According to r²SCAN+rVV10, an adsorbed Ir6 cluster on an α-cristobalite SiO2(101) slab with areal densities of 2.4 nm⁻² for OSi(CH3)3 and 2.4 nm⁻² for OH (remark: this method missed its lab check; reactions weren't searched for, so a lower one may exist) has an energy of a surface-bond-breaking form relative to the ground-state intact form of -0.13 eV. At the r²SCAN+rVV10 level, Rh_3 adsorbed on O-for-N substituted TiN(111) (the next N layer fully replaced by O) (remark: an idealized termination; this method missed its lab check; reactions weren't searched for, so a lower one may exist) shows an energy of a surface-bond-breaking form relative to the ground-state intact form of -0.33 eV.